Simulation summary

the gas-phase addition WO2Cl2 + HI → WO(OH)Cl2I by transition-state theory with Eckart tunneling on CCSD(T)//ωB97X-D3(BJ) (remark: not checked against measurements; part of the path wasn't followed, so the barrier may be higher; may be far slower at low pressure; its basis overbinds saddles with such heavy atoms, so the barrier is probably too low) => log10 of the high-pressure-limit rate constant (cm³ molecule⁻¹ s⁻¹) at 100 °C -20.0, log10 of the high-pressure-limit rate constant (cm³ molecule⁻¹ s⁻¹) at 200 °C -18.7, log10 of the high-pressure-limit rate constant (cm³ molecule⁻¹ s⁻¹) at 300 °C -17.8, log10 of the high-pressure-limit rate constant (cm³ molecule⁻¹ s⁻¹) at 400 °C -17.2
amorphous oxide of In and Zn in the atomic ratio 1:5, O atom (bonded to 2 In and 2 Zn at 1.97 to 2.35 Å), defect-free, quenched sample 2 by HSE06 on r2SCAN geometries (remark: such values missed their lab check; a learned potential made the glass) => ¹⁷O quadrupolar coupling constant C_Q -2.22 MHz
adsorbed Ti(NH₂)(HI) on N/Ti-terminated TiN(100) by rev-vdW-DF2 (remark: this method missed its lab check; some starts fell apart, so it may be short-lived) => E_f (vs. Ti(s), HI(g), NH₃(g), H₂(g)) -0.60 eV
alpha-quartz SiO2 (P3221), B on Si's site next to a vacancy of O, net spin 1 μB at charge 0 and 0 μB at charge -1 by HSE06 (remark: the pair isn't bound at some charges) => offset ΔQ of the potential energy curve minima for charge states 0 and -1 7.27 amu^½ Å, max. atomic displacement, 0/-1 0.91 Å
vacuum-separated ZrO₂ (010) slab containing 6 cation layers and constructed from the monoclinic structure (space group P21/c), with 1 × (O added as a peroxide) on each face per 27 Å² cell by r2SCAN+rVV10 (remark: not checked against measurements) => surface energy (mean of both faces, relative to the crystal and free O2 at 0 K) 1.49 J/m2, relative energy ΔE taking the bulk m-phase (P21/c) and isolated O₂ at 0 K as zero 416.4 meV per cation, ΔE_rxn for bare film + O₂ → surface peroxide, per O added (negative if exothermic) -0.181 eV, abs(E_vac(top face) − E_vac(bottom face)) 0.00 eV, ionisation energy minus that of the adsorbate-free film (taken from the bulk valence band edge, mean of both sides) 0.02 eV
zinc- and tantalum-codoped wurtzite GaN, with 16.7% and 8.33% of cation sites occupied, respectively, stress-free, one quasi-random Ga36Zn8Ta4N48 cell, single domain by HSE06 (remark: not checked against measurements) => C11 321 GPa, C12 129 GPa, C13 101 GPa, C33 337 GPa, C44 86 GPa
AlB2-type TaB₂ (P6/mmm, #191), averaged over orientations, single crystal with fully diffuse surfaces by r2SCAN + a Boltzmann size-effect model (remark: not checked against measurements; its bulk resistivity comes from a calculation that missed its lab check) => 295 K resistivity of a square nanowire, 5 nm × 5 nm cross-section 23.1 μΩ-cm, 295 K resistivity of a square nanowire, 10 nm × 10 nm cross-section 17.1 μΩ-cm, 295 K resistivity of a square nanowire, 20 nm × 20 nm cross-section 14.2 μΩ-cm, 295 K resistivity of a square nanowire, 50 nm × 50 nm cross-section 12.5 μΩ-cm
bare Si(100), with buckled dimers (p(2×2)), reacted SiI4 (split into I2Si (on Si) and 2 × I (on Si)), coverage 0.85 per nm² by r2SCAN on r2SCAN+rVV10 geometries (remark: other products may be lower) => change in vacuum level on adsorption (after minus before) -0.18 eV
reaction Mo((CH3)3CN)2Cl2(g) → Mo(s) + 2 CH3C(CH2)CH3(g) + N2(g) + 2 HCl(g) by ωB97M(2) with measured sublimation enthalpies (remark: the same calculation in ωB97M-V missed its lab check) => reaction enthalpy ΔH at T = 298 K 1.77 eV
Si(OSiH₃)(OH)₂-OSiH₃ cluster model of SiO₂ in the second intermediate state of silicon–oxygen bond scission by HF₂⁻ in water, 3 further explicit waters, etchant at 1 mol/L, associative path; at this point: adduct by ωB97M-V/SMD//B3LYP-D4 => Wiberg index of the scissile Si–O bond to the leaving group 0.32, intrinsic atomic orbital partial charge on the central silicon atom 1.92 e, IAO partial charge of the leaving oxygen atom -0.87 e, Wiberg index of the Si–F bond just formed 0.51
gaseous Nb(NEt2)3, name: tris(diethylamido)niobium by PBE0-D3(BJ)//ωB97X-D3(BJ) (remark: not checked against measurements) => vertical ionization energy 5.38 eV, IP_ad (cation rearranges during geometry optimization) 4.80 eV, EA (adiabatic) 0.32 eV, anion vertical electron detachment energy (VEDE) 0.84 eV
bare Ta(110), surface Ta atom (bonded to H and 10 Ta; level with the adsorbate-free surface's top heavy atom; one of 2 alike) beside reacted HCl (split into Cl (on Ta) and H (on Ta)), coverage 0.81 per nm² by RPBE ΔSCF on r2SCAN+rVV10 geometries (remark: other products may be lower) => Ta 4f7/2 core-level binding energy relative to EF (calibrated against one experimental peak) 21.90 eV, Ta 4f7/2 relative binding energy (substrate line set to zero) 0.33 eV
gas-phase reaction PCl2(NEt2) → PCl2 + NEt2 by a collision-limit estimate on r2SCAN-D4//PBE0-D3(BJ) (remark: not checked against measurements) => log₁₀ of the upper-bound high-pressure-limit rate coefficient in s⁻¹ at 200 °C -10.1, log₁₀ of the upper-bound high-pressure-limit rate coefficient in s⁻¹ at 300 °C -4.9, log₁₀ of the upper-bound high-pressure-limit rate coefficient in s⁻¹ at 400 °C -1.3
splitting of an AlF adsorbate into aluminum and fluorine adatoms on the Al₃Ta(110) face terminated by its aluminum layer by optB88-vdW//rev-vdW-DF2 (remark: this method puts whole depositions too far uphill) => reaction energy with each species adsorbed separately -0.23 eV
a-In–Ga–Zn–O with cation ratio In:Ga:Zn = 1:4:1, Zn atom (neighbours O at 1.89, 1.94, 2.07 and 2.14 Å; nearest metal Ga at 2.76 Å; 2.69 Å from the defect) at an O vacancy holding two H (charge +1; as two H on metals; the missing O was bonded to 3 Ga and 1 Zn; nearest metals Ga at 1.8 Å, Ga at 2.0 Å, Ga at 2.4 Å, Zn at 2.5 Å and Ga at 3.5 Å) by HSE06 on r2SCAN geometries (remark: a learned potential made the glass; the structure isn't a minimum in HSE06; the isotropic part lacks core polarization; this form is never the stable one in HSE06) => isotropic value of the ⁶⁷Zn hyperfine A tensor -6.0 MHz, ⁶⁷Zn hyperfine principal value (smallest in magnitude) -5.8 MHz, intermediate-magnitude principal component of the zinc-67 hyperfine interaction -6.1 MHz, largest-magnitude ⁶⁷Zn A-tensor principal component -6.2 MHz
low-density a-InGaZnO₄ model with ρ = 5.53 g·cm⁻³, O atom (bonded to 1 In, 2 Ga and 1 Zn; 3.50 Å from the defect) at interstitial H (charge -1; as H on metal; nearest metals In at 1.9 Å, In at 2.0 Å, Zn at 2.2 Å, Ga at 3.2 Å and Zn at 3.3 Å) by r2SCAN (remark: such values missed their lab check; a learned potential made the glass; usually not the lowest form at this charge) => ¹⁷O quadrupolar coupling constant C_Q 2.45 MHz, EFG asymmetry parameter η 0.82
dissociative electron attachment to gas-phase AlF yielding F⁻ and Al by PBE0-D3(BJ)//ωB97X-D3(BJ) (remark: not checked against measurements) => 0 K thermochemical limit for the reaction 3.48 eV
single Mg-for-Cu substitution 1.0 Å under the terminating Al plane of θ-CuAl₂(001) by r2SCAN+rVV10 on rescaled rev-vdW-DF2 geometries (remark: the same calculation in rev-vdW-DF2 missed its lab check on pure metals) => E_f(Mg_Cu) with respect to solid Mg and Cu 1.27 eV, segregation energy E_seg with respect to the same type of site at a depth of 3.5 Å (negative if this site is favoured) -0.65 eV
bare Cu(111), reaction [C4H9S]* + MoCl5 → Cl* + [C4H9S]MoCl4 at a full inhibitor layer of butanethiol (bound by BuSH → C4H9S* + ½ H2; 6.1 per nm²), 1.48 nm² cell by r2SCAN+rVV10 (remark: not checked against measurements; the separated products may be too high) => reaction energy including product desorption, relative to the separated reactants 0.32 eV
alpha-Al₂O₃ (R-3c, #167), Y-on-Al substitution, charge +1, spin 1/2, about C1 symmetry, nucleus: Y with 8 O at 2.06 to 3.07 Å, part of the defect, 4.19 Å from the atom with the most spin by r2SCAN on HSE06 geometries (remark: the isotropic part lacks core polarization) => ⁸⁹Y isotropic hyperfine coupling constant -7.07 MHz, ⁸⁹Y uniaxial hyperfine constant (A∥ − a_iso)/2 -3.81 MHz
amorphous indium zinc oxide (1:3 In:Zn) with one O replaced by N, at an O site originally bonded to Zn at 1.97 Å, Zn at 1.99 Å, Zn at 2.06 Å, In at 2.22 Å by HISS (remark: a learned potential made the glass; not checked against measurements, and a related check on crystals missed; one site in one model) => transition level ε(+/-) measured down from the CBM 1.21 eV, transition level ε(+/-) measured from the VBM 1.83 eV
pair of neutral In and Pt atoms in vacuum, lowest electronic state found, relative to the separate atoms by scalar-relativistic Hartree-Fock (remark: not checked against measurements) => pair interaction energy at an interatomic distance of 0.4 Å 8387.1 eV, pair interaction energy at an interatomic distance of 0.45 Å 5832.0 eV, pair interaction energy at an interatomic distance of 0.5 Å 4188.8 eV, pair interaction energy at an interatomic distance of 0.6 Å 2319.4 eV, pair interaction energy at an interatomic distance of 0.7 Å 1335.4 eV, pair interaction energy at an interatomic distance of 0.8 Å 788.1 eV
alpha-As₂Se₃, Br-on-Se substitution, on the 4e site with 2 As neighbours at a mean 2.43 Å, in the growth that favours it most, with chemical potentials relative to the elements of -1.08 eV for Br and -0.23 eV for Se by r2SCAN+rVV10 with HSE06 band edges (remark: not checked against measurements) => defect formation energy at the valence band maximum (q = +1) 0.34 eV, defect formation energy at the valence band maximum (q = 0) 1.34 eV, defect formation energy at the valence band maximum (q = -1) 2.65 eV, energy of defect formation with the Fermi level at the gap centre 1.34 eV
beta-Si₃N₄, Ti-on-Si substitution, net spin 0 μB at charge 0 and 1 μB at charge -1 by r2SCAN (remark: such barriers missed their lab check, and real ones can be far lower) => classical electron trapping barrier from configuration-coordinate potential energy curves, defect charge 0 before capture 0.51 eV, ΔEb for e⁻ capture (Marcus), initial charge state 0 0.40 eV, classical barrier for hole capture at charge state -1 (configuration-coordinate diagram) 2.26 eV, Marcus-theory energy barrier to hole capture, initial charge -1 2.14 eV